Simulation summary

crystal & symmetry & functional & net spin moment [Bohr magnetons per atom] \\
\hline
Ba1 Br1 Mn1 O2 & #63 & r²SCAN+U & 0.0 \\
Mg2Al3VS8 & R-3m & r2SCAN & 0.0 \\
CsAgPb2F8 & P2/m & r2SCAN & 0.0 \\
Li1 Mn2 O8 P2 & #4 & r²SCAN+U & 0.0 \\
As2 Ba1 Cr1 Ni1 & #119 & r2SCAN & 0.4 \\
K1 Li1 Np1 Se3 & #11 & r²SCAN+rVV10 & 0.0 \\
Cl6 K1 Rb2 U1 & #12 & r²SCAN+U & 0.3 \\
Sr2TiMoO6 & P21/c & r²SCAN+U & 0.0 \\
Mn5 O8 & #12 & r²SCAN+U & 0.7 \\
C12H8CoN10 & C2/m & r²SCAN+rVV10 & 0.0 \\
C1 Mn2 Zn1 & #160 & r2SCAN & 0.0 \\
Ca1 Cu3 Ga2 O12 Sb2 & #201 & r2SCAN & 0.1 \\
In1 Ni2 Rh1 Sc4 & #166 & r2SCAN & 0.0 \\
As1 Fe1 O4 & #152 & r²SCAN+U & 0.0 \\
O4 P1 V1 & #62 & r²SCAN+U & 0.0 \\
Fe1 Ga8 Y2 & #123 & r2SCAN & 0.0 \\